Calculated properties

| Crystal | Space group | System | Functional | Remark | Result |
|---|---|---|---|---|---|
| Sr2NiAu3Zn4 | #38 | - | r2SCAN | - | enthalpy of formation -0.5 eV atom⁻¹ |
| TiF (titanium monofluoride) | #166 | (0001) plane strained biaxially by +2% | r²SCAN+D3(BJ) | - | a-axis lattice constant 3.003 Å; cell parameter along the c axis 20.26 Å; theoretical density 4.210 g/cm3; mean nearest-neighbor separation 2.105 Å; shortest F–neighbor distance in the first coordination shell 2.105 Å; distance from F to its farthest first-shell neighbor 2.105 Å |
| Mg4BiSbN6 | #8 | - | B3LYP | - | calculated E_gap 2.4 eV |
| CsMgAgS2 | Cmme | - | AM05 | - | cell volume per atom 27 Å^3/atom |
| Pb7S2Se2Te3 | R-3m | - | PBEsol | - | elastic Debye temperature θ_D 200.9 K |
| Sn2Si2Ge | Cm | - | r2SCAN | - | maximum phonon frequency at Γ (simulation cell) 444.7 cm⁻¹; energy relative to the composition-weighted average of Sn2Si3 and Sn2Ge3 in their C2/m forms 4.162 meV atom⁻¹ |
| Na2YBiSe4 | #10 | - | PBEsol | - | cell volume per atom 26 Å^3/atom |
| zinc-blende beryllium sulfide | #216 | +2% biaxial strain in (110), no Poisson relaxation | PET-MAD-S 1.6 (machine-learned potential) | without LO-TO splitting | highest Γ-point phonon frequency 548 cm⁻¹ |
| LaTiIr2Ga | I-4m2 | - | PBEsol | - | (ρλ)_ab 12.09 10⁻¹⁶ Ω m²; ρλ figure of merit for c-axis transport 27.30 10⁻¹⁶ Ω m²; VRH Poisson's ratio 0.434; polycrystalline longitudinal elastic wave velocity v_l 3.931 km s⁻¹; shear sound speed (polycrystalline) 1.340 km s⁻¹; elastic Debye temperature θ_D 170.5 K |
| Ag3SO4F | P-43m | -3% uniaxial strain along [110], other dimensions held | TM | - | E_strained − E_unstrained 4.542 meV atom⁻¹; uniaxial tensile stress (negative in compression) -3.110 GPa |
| Mo2RuAl9 | P312 | - | HSE06 | - | calculated E_gap 0.0 eV |
| Rh2Al3 | #139 | - | r2SCAN | - | ρλ figure of merit for c-axis transport 28.90 10⁻¹⁶ Ω m² |
| Sc3GaAl2N6 | P-3m1 | - | PBEsol | without LO-TO splitting | highest Γ-point phonon frequency 735 cm⁻¹ |
| Ba2Mg2SeS3 | #25 | uniaxial strain ∥ [001]: +2% | r2SCAN | - | distance from Mg to its farthest first-shell neighbor 2.640 Å; average transverse strain -0.461 % |
| chalcopyrite magnesium germanium phosphide | - | (100) plane strained biaxially by +1% | r²SCAN+D3(BJ)-ATM | - | cell volume per atom 22 Å^3/atom |
| ZrGe2 (zirconium digermanide) | #63 | - | PBEsol | - | density of states N(E) averaged over approximately E_F ± 0.2 eV 0.260 states/eV per atom |